First-principles data

| compound | space group | case | theory | result | lab value |
|---|---|---|---|---|---|
| hcp Ni | P63/mmc | - | PBE | Poisson's ratio (Hill average) 0.324; longitudinal speed of sound in a polycrystal 5.788 km/s; transverse speed of sound in a polycrystal 2.951 km/s; elastic Debye temperature 444.0 K | Ni (Fm-3m): Poisson's ratio = 0.3 (annealed), longitudinal speed of sound = 5630 m/s (from measured elastic properties), transverse speed of sound = 2960 m/s (from measured elastic properties); Ni (phase not stated): Debye temperature = 375 K (100 to 300 K, calorimetric, chosen to fit specific heat at 100-300 K) |
| tetragonal HfO$_8$Si$_2$Sn | I$\bar{4}$m2, #119 | - | r2SCAN | mean electron mass 0.45 electron masses | - |
| FeB-type titanium monosilicide | - | +3.6% biaxial strain in the (001) plane | r2SCAN | longest distance from Ti to its first shell of neighbours 2.774 Å; strain normal to the (001) plane -1.803 % | - |
| orthorhombic CSe$_2$ (carbon diselenide) | Ima2, #46 | - | PBEsol | energy of formation 0.78 eV per atom | - |
| tetragonal CaHf$_2$O$_6$Sr | P4/mmm, #123 | - | PBEsol | volume 13.7 Å³ per atom | - |
| Sn | R-3m | - | PBE+D3 | density of states within about 0.2 eV of the Fermi level 0.542 states/eV per atom | - |
| rock-salt niobium(IV) carbide | - | - | r2SCAN | density of states within about 0.2 eV of the Fermi level 0.363 states/eV per atom; mean Fermi velocity 8.254 10⁵ m/s | - |
| trigonal Cd$_2$SSe | P3m1, #156 | -1.5% biaxial strain in the (0001) plane | PBEsol | lattice constant a 4.141 Å; lattice constant c 6.959 Å; density 5.397 g/cm³; mean distance to the nearest neighbour 2.535 Å; shortest distance from Cd to its first shell of neighbours 2.511 Å; longest distance from Cd to its first shell of neighbours 2.625 Å | - |
| rhombohedral SeSnTeZn | R3m, #160 | - | LDA | volume 28.1 Å³ per atom | - |
| trigonal Ga$_7$InTe$_8$ | P3m1, #156 | - | HSE06@PBE | calculated band gap 0.66 eV | - |
| monoclinic GeSi$_7$Ti$_4$ | C2, #5 | -1.5% uniaxial strain along [001] | PET-OMAD-S (machine-learned potential) | volume 13.9 Å³ per atom | - |
| VNb2TaO8 | Cmm2 | -1% biaxial strain in the (001) plane | r2SCAN | volume 11.4 Å³ per atom | - |
| rhombohedral BiLi$_2$NbO$_6$ | R3, #146 | -2% biaxial strain in the (10-10) plane | PBE | volume 11.1 Å³ per atom | - |
| trigonal HfS$_2$Se$_2$Zr | P$\bar{3}$m1, #164 | - | PBE+D3(BJ) | volume 23.0 Å³ per atom | - |
| orthorhombic MgO$_4$SnZn | Imma, #74 | at 3 GPa | PBEsol | volume 11.5 Å³ per atom | - |
| trigonal CeLaO$_3$ | P3m1, #156 | - | PBE0 | calculated band gap 3.29 eV | - |